- Sr14Ge11N6 (Pmn21): r2SCAN+rVV10 compression modulus 52 GPa
- Rb₄O (#65): optB86b-vdW magnetic moment 0.00 μB/atom